Simulation summary

PBEsol predicts that hexagonal V$_3$Re$_4$N$_6$(0001) surface in P$\bar{6}$m2 has a surface energy σ of 2.44 J/m2. r2SCAN gives cubic Ba$_2$IrTaO$_6$(111) surface in Fm$\bar{3}$m a surface energy σ of 1.48 J/m2. r2SCAN predicts that the (001) surface of Th2U2Hf5P10 in P-1 has a surface energy σ of 1.35 J/m2. r2SCAN predicts that tetragonal Ba$_3$SrIn$_4$O$_{10}$(001) surface in P4$_2$/mmc has a surface energy σ of 0.89 J/m2. r2SCAN predicts that tetragonal ZnTiNb$_2$O$_8$(201) surface in P$\bar{4}$m2 has a surface energy σ of 0.90 J/m2. PBEsol gives monoclinic Ta$_3$AlSi$_5$(130) surface in C2 a surface energy σ of 2.47 J/m2. r2SCAN+U gives monoclinic BaLaNiPaO$_6$(11$\bar{1}$) surface in Pc a surface energy σ of 1.00 J/m2. r2SCAN predicts that the (113) surface of NiPt6Al in P4/mmm has a surface energy σ of 1.81 J/m2. r2SCAN predicts that rhombohedral RhAg$_{12}$Au$_7$Zn$_8$(01$\bar{1}$5) surface in R3m has a surface energy σ of 0.91 J/m2. PBEsol predicts that tetragonal Hf$_2$Sb(118) surface in I4/mmm has a surface energy σ of 1.52 J/m2. r2SCAN gives the (102) surface of CuAgAl in P2/m a surface energy σ of 0.89 J/m2. r2SCAN gives monoclinic Ba$_4$WO$_7$(100) surface in P2$_1$ a surface energy σ of 0.64 J/m2.